Simulation summary

Crystal & System & Theory & Remark & Result \\
\hline
freestanding HfO2 membrane with (112) faces and 8 cation layers, derived from the tetragonal P42/nmc polymorph & indices referred to a 3.6 × 3.6 × 5.2 Å cell, 3 O adsorbed as peroxide per 36 Å² surface cell on each side & r2SCAN+rVV10 & not checked against measurements; the bare film is only metastable; it may have no barrier to the lower form; only metastable & ΔE_rxn for bare film + O2 → surface peroxide, per O added (negative if exothermic) 0.207 eV; ionisation energy change ΔIE from the bare film (bulk band-edge reference, two-face average) 2.61 eV \\
freestanding ZrO2 membrane with (101) faces and 8 cation layers, derived from the polar oIII polymorph (Pca2_1) & in-plane lattice biaxially strained by +3%, c is the polar axis, negative face decorated with H⁺ and positive face with OH⁻, each at 1 per 39 Å² & one-shot HSE06 on r2SCAN+rVV10 orbitals and geometries & not checked against measurements; the bare film is only metastable & E_ads per charge pair put on the faces of the bare film by taking up H2O (negative if favourable) -2.031 eV \\